1. wurtzite AlN in P63mc, Ge on Al's site next to a vacancy of N, net spin 1 μB at charge +1 and 0 μB at charge 0: HISS (remark: such values missed their lab check) E_em for electron capture at q = +1 (vertical, if radiative) 1.76 eV, vertical absorption energy for exciting an electron from the defect at charge 0 to the conduction band 3.50 eV, vertical photoluminescence energy for hole capture at charge 0 3.12 eV, vertical hole photoionization energy of the defect in charge state +1 4.86 eV
2. A-lanthanum sesquioxide, Ni_{La} center, net spin 5 μB at charge +2 and 4 μB at charge +1: HISS (remark: the same atoms are lower as another defect; the spin is unsure; such values missed their lab check) E_em for electron capture at q = +2 (vertical, if radiative) 3.50 eV, vertical absorption energy for exciting an electron from the defect at charge +1 to the conduction band 5.88 eV
3. beta-gallium sesquioxide, v_{Ga}-Ca_{Ga} pair, on the Ga site with 4 O neighbours at a mean 1.84 Å and the Ga site with 6 O neighbours at a mean 2.00 Å, net spin 1 μB at charge +1 and 2 μB at charge 0: hybrid DFT (HSE06) (remark: the same atoms are lower as another defect; the spin is unsure; may be a broken-symmetry spin state; such energies were too low in their lab check) E_em for electron capture at q = +1 (vertical, if radiative) 1.83 eV
4. monoclinic zirconium(IV) oxide, C_{i} center, net spin 1 μB at charge +3 and 0 μB at charge +2, in a metastable form at charge +3: DFT (r2SCAN) (remark: one charge is never the lowest (negative U); such energies were too low in their lab check) E_em for electron capture at q = +3 (vertical, if radiative) 2.36 eV
5. beta-trisilicon tetranitride in P63/m, Ti_{Si}-C_{Si} pair, net spin 0 μB at charge -2 and 1 μB at charge -3, in a metastable form at charge -3: HISS (remark: the spin is unsure; such values missed their lab check) E_em for electron capture at q = -2 (vertical, if radiative) 0.55 eV, vertical absorption energy for exciting an electron from the defect at charge -3 to the conduction band 2.09 eV, vertical photoluminescence energy for hole capture at charge -3 4.53 eV, vertical hole photoionization energy of the defect in charge state -2 6.08 eV
6. wurtzite zinc monoxide, P_{O} center, net spin 1 μB at charge +6 and 0 μB at charge +5: DD-r²SCAN (remark: it has rearranged away from the named sites; the same atoms are lower as another defect; an unsure charge correction; such values missed their lab check) E_em for electron capture at q = +6 (vertical, if radiative) 1.70 eV, vertical hole photoionization energy of the defect in charge state +6 1.65 eV
7. orthorhombic hafnium(IV) oxide in Pca21, Sr_{Hf} center, net spin 1 μB at charge +1 and 0 μB at charge 0: hybrid DFT (HSE06) (remark: the same atoms are lower as another defect; such energies were too low in their lab check) E_em for electron capture at q = +1 (vertical, if radiative) 3.91 eV, vertical hole photoionization energy of the defect in charge state +1 2.18 eV
8. wurtzite gallium mononitride, v_{N}-P_{N} pair, net spin 1 μB at charge +2 and 0 μB at charge +1: hybrid DFT (HSE06) (remark: one charge is never the lowest (negative U); such energies were too low in their lab check) E_em for electron capture at q = +2 (vertical, if radiative) 1.97 eV, vertical hole photoionization energy of the defect in charge state +2 1.24 eV
9. hafnium zirconate in Pc, H_{i}-F_{O} pair, on the O site with 1 Hf + 2 Zr neighbours at a mean 2.11 Å, net spin 0 μB at charge +2 and 1 μB at charge +1: HISS (remark: one charge is never the lowest (negative U); the pair isn't bound at some charges; the host also self-traps holes; such values missed their lab check) vertical photoluminescence energy for hole capture at charge +1 4.73 eV
10. quartz (silicon(IV) oxide) in P3221, F_{O}-C_{O} pair, net spin 1 μB at charge 0 and 0 μB at charge -1: DFT (r2SCAN) (remark: such energies were too low in their lab check) E_em for electron capture at q = 0 (vertical, if radiative) 1.81 eV, vertical absorption energy for exciting an electron from the defect at charge -1 to the conduction band 4.11 eV, vertical photoluminescence energy for hole capture at charge -1 2.49 eV, vertical hole photoionization energy of the defect in charge state 0 4.80 eV
11. 4H-SiC in P63mc, Ti on Si's site next to interstitial H, on the quasi-cubic site of Si, net spin 1 μB at charge 0 and 0 μB at charge -1, in a metastable form at charge 0: DD-r²SCAN (remark: one charge is never the lowest (negative U); such values missed their lab check) E_em for electron capture at q = 0 (vertical, if radiative) 2.14 eV, vertical absorption energy for exciting an electron from the defect at charge -1 to the conduction band 3.03 eV, vertical photoluminescence energy for hole capture at charge -1 0.48 eV, vertical hole photoionization energy of the defect in charge state 0 1.36 eV
12. cubic yttrium sesquioxide in Ia-3, F_{O} center, net spin 0 μB at charge +1 and 1 μB at charge 0: DD-r²SCAN (remark: the host also self-traps holes; such values missed their lab check) vertical photoluminescence energy for hole capture at charge 0 4.36 eV
13. diamond cubic elemental silicon, Zn_{Si}-N_{Si} pair, net spin 1 μB at charge 0 and 0 μB at charge -1: hybrid DFT (HSE06) (remark: such energies were too low in their lab check) E_em for electron capture at q = 0 (vertical, if radiative) 0.69 eV, vertical hole photoionization energy of the defect in charge state 0 0.46 eV
14. zinc-blende SiGe, v_{Si}-Sb_{Si} pair, an ordered alloy, net spin 0 μB at charge +1 and 1 μB at charge 0: hybrid DFT (HSE06) (remark: the same atoms are lower as another defect; the spin is unsure; such energies were too low in their lab check) E_em for electron capture at q = +1 (vertical, if radiative) 0.71 eV, vertical absorption energy for exciting an electron from the defect at charge 0 to the conduction band 0.95 eV, vertical photoluminescence energy for hole capture at charge 0 0.14 eV, vertical hole photoionization energy of the defect in charge state +1 0.38 eV
15. tetragonal SrTiO3 in I4/mcm, Ru on Ti's site, net spin 1 μB at charge -1 and 0 μB at charge -2: DD-r²SCAN (remark: depends on the cell's size; may include a distortion of the host itself; such values missed their lab check) E_em for electron capture at q = -1 (vertical, if radiative) 0.14 eV, vertical absorption energy for exciting an electron from the defect at charge -2 to the conduction band 1.40 eV, vertical photoluminescence energy for hole capture at charge -2 2.35 eV, vertical hole photoionization energy of the defect in charge state -1 3.61 eV
16. cubic magnesium monoxide in Fm-3m, C_{O} center, net spin 1 μB at charge +3 and 2 μB at charge +2, in a metastable form at charge +3: hybrid DFT (HSE06) (remark: it has rearranged away from the named sites; one charge is never the lowest (negative U); such energies were too low in their lab check) E_em for electron capture at q = +3 (vertical, if radiative) 2.77 eV, vertical hole photoionization energy of the defect in charge state +3 3.77 eV
17. rutile titanium(IV) oxide, Mg_{Ti} center, net spin 1 μB at charge -1 and 0 μB at charge -2: hybrid DFT (HSE06) (remark: one charge is never the lowest (negative U); depends on the cell's size; such energies were too low in their lab check) E_em for electron capture at q = -1 (vertical, if radiative) 1.58 eV
18. C-type scandium sesquioxide, v_{Sc} center, on the Sc site with 6 O neighbours at a mean 2.12 Å, net spin 1 μB at charge 0 and 0 μB at charge -1: hybrid DFT (HSE06) (remark: one charge is never the lowest (negative U); such energies were too low in their lab check) E_em for electron capture at q = 0 (vertical, if radiative) 2.11 eV, vertical absorption energy for exciting an electron from the defect at charge -1 to the conduction band 5.17 eV, vertical photoluminescence energy for hole capture at charge -1 0.54 eV, vertical hole photoionization energy of the defect in charge state 0 3.60 eV
19. zinc-blende gallium monoarsenide, H_{i}-S_{As} pair, net spin 0 μB at charge +2 and 1 μB at charge +1, in a metastable form at charge +2: HISS (remark: one charge is never the lowest (negative U); the pair isn't bound at some charges; such values missed their lab check) E_em for electron capture at q = +2 (vertical, if radiative) 0.37 eV, vertical hole photoionization energy of the defect in charge state +2 1.35 eV
20. monoclinic indium gallium zinc oxide in P2/m, v_{In}-Si_{Ga} pair, with its cations ordered, on the In site with 6 O neighbours at a mean 2.19 Å, net spin 2 μB at charge +2 and 1 μB at charge +1: hybrid DFT (HSE06) (remark: the same atoms are lower as another defect; such energies were too low in their lab check) E_em for electron capture at q = +2 (vertical, if radiative) 1.27 eV, vertical hole photoionization energy of the defect in charge state +2 1.75 eV
21. sapphire (aluminum(III) oxide), C_{O} center, net spin 1 μB at charge +1 and 2 μB at charge 0: hybrid DFT (HSE06) (remark: one charge is never the lowest (negative U); a lower electronic state was found; such energies were too low in their lab check) E_em for electron capture at q = +1 (vertical, if radiative) 0.32 eV, vertical absorption energy for exciting an electron from the defect at charge 0 to the conduction band 7.16 eV, vertical photoluminescence energy for hole capture at charge 0 0.95 eV, vertical hole photoionization energy of the defect in charge state +1 7.79 eV
22. c-diindium trioxide, Te_{O} center, net spin 0 μB at charge +2 and 1 μB at charge +1: hybrid DFT (HSE06) (remark: one charge is never the lowest (negative U); the host also self-traps holes; such energies were too low in their lab check) vertical photoluminescence energy for hole capture at charge +1 1.10 eV
23. ZB indium monophosphide, Re_{In} center, net spin 1 μB at charge +1 and 0 μB at charge 0: DFT (r2SCAN) (remark: such energies were too low in their lab check) E_em for electron capture at q = +1 (vertical, if radiative) 0.56 eV, vertical absorption energy for exciting an electron from the defect at charge 0 to the conduction band 0.74 eV, vertical photoluminescence energy for hole capture at charge 0 0.29 eV, vertical hole photoionization energy of the defect in charge state +1 0.47 eV
24. rutile GeO2 in P42/mnm, Co on Ge's site, net spin 1 μB at charge 0 and 0 μB at charge -1: DFT (r2SCAN) (remark: a lower electronic state was found; such energies were too low in their lab check) E_em for electron capture at q = 0 (vertical, if radiative) 1.03 eV, vertical absorption energy for exciting an electron from the defect at charge -1 to the conduction band 2.31 eV, vertical photoluminescence energy for hole capture at charge -1 0.19 eV, vertical hole photoionization energy of the defect in charge state 0 1.48 eV